compound, symmetry, case, functional, remark, result
monoclinic HfO2, P21/c, "Lu on Hf's site next to Nb on Hf's site, charge -1, spin 1/2, about C1 symmetry, nucleus: O with 1 Hf at 2.01 Å, 1 Nb at 2.02 Å and 1 Lu at 2.25 Å, 2.02 Å from the atom with the most spin", HSE06, -, isotropic ¹⁷O hyperfine constant A_iso 3.24 MHz; anisotropic part b of the ¹⁷O hyperfine interaction (A∥ = a_iso + 2b) -4.90 MHz; oxygen-17 quadrupole coupling constant (QCC) -1.87 MHz; η_EFG 0.84; net spin within the atom's Voronoi cell 0.039 electrons; p-projected spin magnetization within the atom's PAW sphere 0.010 electrons
"In-Ga-Zn oxide (amorphous, 1:4:1 metal atomic ratio)", -, "Ga atom (bonded to 4 O; 3.81 Å from the defect) at an O vacancy holding one H (charge -1; as H on metal; the missing O was bonded to 1 In and 2 Ga; nearest metals Ga at 1.8 Å, Ga at 2.0 Å, In at 2.5 Å, Zn at 3.3 Å and Ga at 3.4 Å)", r2SCAN, "such values missed their lab check; a learned potential made the glass; it may ionize in a larger cell; metals trap two of the electrons, and in HSE06 such forms are almost never as stable as charge +1", C_Q(⁷¹Ga) 12.9 MHz; quadrupolar asymmetry 0.68
H interstitial near the interfaces of HfO2 on SiO2 on Si(001), -, "1.3 Å into the amorphous SiO2 from interface 1, the upper (001) face of Si against SiO2, bonded to 1 Si at charge +1, bonded to 1 Si at charge -1", r2SCAN, one site in one model; one charge is only metastable; its rebonding leaves an atom further out short of a bond; the same calculation in HSE06 missed its lab check, "trap energy ET − EV for the 0/-1 transition, referenced to the Si valence band -0.03 eV"
rock-salt MgO, -, "Pt replacing Mg (PtMg), charge +1, spin 1/2, about D4h symmetry, nucleus: Pt with 6 O at 2.06 to 2.26 Å, part of the defect and with the most spin", HSE06, -, net spin within the atom's Voronoi cell 0.612 electrons; spin-up minus spin-down s occupation in the atom's PAW sphere 0.009 electrons; d-projected spin magnetization within the atom's PAW sphere 0.606 electrons
InAl3As4, P-43m, "Ni on In's site, an ordered alloy, in the growth that favours it most, with chemical potentials relative to the elements of -0.36 eV for Ni and -0.55 eV for In", r2SCAN with HSE06 band edges, an unsure finite-size correction; not checked against measurements, formation energy at the VBM for charge state -3 6.83 eV
wurtzite ZnO(10-10) bearing 11.9 F per nm² after fluorination, -, "C atom (in C5H7O2; bonded to H and 2 C) of reacted acetylacetone (enol) (split into C5H7O2 (on Zn) and H (on O)), coverage 0.75 per nm²", r2SCAN on r2SCAN+rVV10 geometries, "the surface is metastable, as it has a lower form; other products may be lower", ground-state Bader charge of C 0.04 e; atoms-in-molecules (AIM) charge on C with the core vacancy present and its charge counted -1.27 e; Bader electrons gained by the adsorbate upon core-hole creation (overestimates the charge transfer) 0.18
zirconium silicide (ZrSi2), "Cmcm, orthorhombic", "P interstitial migration, at rest P takes a site of Si and pushes that atom out, in the fastest direction, along [100]", r2SCAN + harmonic transition-state theory, "not checked against measurements; one saddle of the network is mostly a move of host atoms, with an assumed prefactor; a lower path may have been missed; most of the impurity would be trapped at vacancies, so a measured diffusivity would be lower", "log10 of the diffusion coefficient in m²/s at 100 °C -21.0; log10 of the diffusion coefficient in m²/s at 400 °C -14.7; log10 of the diffusion coefficient in m²/s at 800 °C -11.8; diffusion activation energy Q (from the slope of the Arrhenius plot at 400 °C) 1.04 eV; log10 D0 (D0 in m²/s, T = 400 °C) -6.9"
C vacancy with added 2 H near the interface of SiO2 on the polar faces of 4H-SiC, -, "3.8 Å into the 4H-SiC from interface 1, the Si face, (0001), of 4H-SiC against SiO2", HISS, one site in one model; not checked against measurements, "total binding energy with respect to 2 isolated H atoms (positive = stable), with the charge state held at +2 5.02 eV; total binding energy with respect to 2 isolated H atoms (positive = stable), with the charge state held at +1 5.03 eV; total binding energy with respect to 2 isolated H atoms (positive = stable), with the charge state held at 0 5.11 eV; total binding energy with respect to 2 isolated H atoms (positive = stable), with the charge state held at -1 4.74 eV; total binding energy with respect to 2 isolated H atoms (positive = stable), with the charge state held at -2 4.36 eV; binding energy (positive if bound) relative to 2 free H atoms (Fermi level at the VBM of 4H-SiC) 5.02 eV"
alpha-GaN, -, "Cd replacing Ga (CdGa), charge 0, spin 1/2, about Cs symmetry, nucleus: Ga with 4 N at 1.94 to 1.95 Å, 1.95 Å from the atom with the most spin", HSE06, the isotropic part lacks core polarization, "Fermi contact term for ⁶⁹Ga -86.1 MHz; b(⁶⁹Ga) (axial hf term, A∥ = a + 2b) 1.73 MHz"
ligand-exchange pathway from SiH2I2 + Ga(CH3)3 to SiHI2CH3 + GaH(CH3)2 in the gas phase, -, -, r2SCAN-D4//ωB97X-D3(BJ), not checked against measurements, activation enthalpy at 298 K relative to the separated reactants on the singlet surface 68.4 kJ/mol
aluminum at the coincidence-lattice interface between the (111) face of Ir and the (001) face of TiN, -, "substituting on the most compressed Ir site, one solute atom per 1.02 nm², matched at 16:11 surface cells, rotated by 4.3°, TiN strained by 3.6% and 0.3%", r2SCAN, "not checked against measurements; an idealized interface, with no sites tried inside the TiN", energy change on moving the solute from a substitutional site in bulk Ir to the segregation site -0.14 eV
interstitial F atom at the NiAl(110) / graphene bilayer coincidence heterointerface, -, "one solute atom per 1.04 nm², matched at 9:20 surface cells, rotated by 30°, graphene strained by 0.8% and -1.2%", RPBE+D4, "the same calculation in r2SCAN missed its lab check; an idealized interface, with no sites tried inside the graphene", Rice-Wang cohesion enhancement per segregant atom on the graphene fracture face (negative values indicate embrittlement) 2.56 eV
a-In-Zn-O (cation ratio In:Zn = 1:3), -, "O atom (bonded to 1 In and 3 Zn; 2.49 Å from the defect) at an O vacancy holding one H (charge -1; as H on metal; the missing O was bonded to 2 In and 2 Zn; nearest metals Zn at 1.9 Å, In at 1.9 Å, Zn at 2.1 Å, In at 2.4 Å and Zn at 2.7 Å)", HSE06 on r2SCAN geometries, "such values missed their lab check; a learned potential made the glass; it may ionize in a larger cell; metals trap two of the electrons, and in HSE06 such forms are almost never as stable as charge +1; the sign means little, as η is near 1", ¹⁷O C_Q -1.02 MHz
tetragonal GeO2, -, Ag interstitial defect (Ag_{i}), DD-RSH-CAM, a lower state may be missing; less sure for a partly filled d or f shell; the host's gap may be too wide; this method missed its lab check, (3+/2+) CTL above the VBM 1.31 eV; (3+/2+) CTL below the CBM 3.89 eV; (2+/+) CTL above the VBM 2.67 eV; (2+/+) CTL below the CBM 2.52 eV
gaseous Ru(PMe3), -, name: (trimethylphosphine)ruthenium, G0W0@ωB97X-D3(BJ)//ωB97X-D3(BJ), not checked against measurements, "ionization energy of occupied level 1, counted from the highest, degenerate levels grouped 5.3 eV; ionization energy of occupied level 2, counted from the highest, degenerate levels grouped 6.4 eV; ionization energy of occupied level 3, counted from the highest, degenerate levels grouped 6.7 eV; ionization energy of occupied level 4, counted from the highest, degenerate levels grouped 7.7 eV; ionization energy of occupied level 5, counted from the highest, degenerate levels grouped 8.4 eV; ionization energy of occupied level 6, counted from the highest, degenerate levels grouped 9.9 eV"
ZnF2(110) with a single ZnF2 unit added, -, "ligand transfer F* + SiCl4 → Cl* + SiFCl3, which hands Cl to the added Zn atom (originally bonded to 5 F), 1.65 nm² cell", RPBE//r2SCAN+rVV10, not checked against measurements; the product has a lower form, energy of the separated products relative to the separated reactants -1.06 eV; energy to desorb the gaseous product -0.42 eV
the aqueous oxidation of the Si-H bond of Si(OH)3-H by H2O2 with HF, -, "3 further explicit waters, etchant at 1 mol/L, its parts already together, multistep oxidation", PBE0-D3(BJ)/SMD//B3LYP-D4, this method missed its lab check, largest free energy barrier at 25 °C measured from the reactants or any preceding minimum 96.2 kJ/mol; per-bond log10 TST rate (rate in s⁻¹) for 1 M preassociated etchant at T = 25 °C -4.1
oxidative addition [Rh(Me-amd)(CO)2] + GeH4 → [RhH(Me-amd)(GeH3)(CO)2] in the gas phase, -, "Me-amd: N,N'-dimethylacetamidinate", ωB97X-D3(BJ), -, Hirshfeld charge on Rh in the product 0.28 e
the reaction CH3OH* → CH2OH* + H* on Mo(321) precovered with 3.0 (CH3)3CN per nm², -, 1.67 nm² cell, optB88-vdW//rev-vdW-DF2, "the same calculation in rev-vdW-DF2 missed its lab check on clean surfaces' barriers; the layer has a lower arrangement that the search missed; the layer rearranges into a higher form than its reference, and a lower one may exist; the search may have missed a lower arrangement of the layer; any barrier to entering the layer is left out", apparent activation energy relative to the gas-phase reactant 0.00 eV
initially bare α-Al2O3(1-102) with 6.6 × 10¹⁴ O atoms/cm² each replaced by 2 Cl, -, 1.22 nm² cell, r2SCAN+rVV10, "a rebuilt layer, which a real surface needn't reach", total number of ruptured back bonds in the cell 5
a-In-Ga-O (cation ratio In:Ga = 1:1), -, "O atom (bonded to 1 In and 2 Ga at 1.84 to 2.23 Å), defect-free, quenched sample 7", HSE06 on r2SCAN geometries, such values missed their lab check; a learned potential made the glass, ¹⁷O C_Q 5.21 MHz
Ni, Fm-3m, "free-standing 0.61 nm diameter [110] nanowire, 7 atoms per repeat", RPBE on rescaled PBEsol geometries, not checked against measurements, "formation energy per atom relative to the parent bulk crystal at 0 K 0.920 eV/atom; energy relative to bulk, normalised to the nominal surface area (T = 0 K) 2.07 J/m2"
gas-phase reaction between RuOF4 and HF yielding the addition product Ru(OH)F5, -, -, ωB97M-V//ωB97X-D3(BJ), not checked against measurements; spin-contaminated, activation enthalpy at 298 K relative to the separated reactants on the singlet surface 172.5 kJ/mol
wurtzite AlN, -, "Re replacing Al (ReAl), net spin 1 μB at charge +1 and 0 μB at charge 0", HSE06, such values missed their lab check, emission linewidth at 0 K for electron capture by the +1 charge state 0.47 eV; emission FWHM at 0 K for hole capture in charge state 0 0.48 eV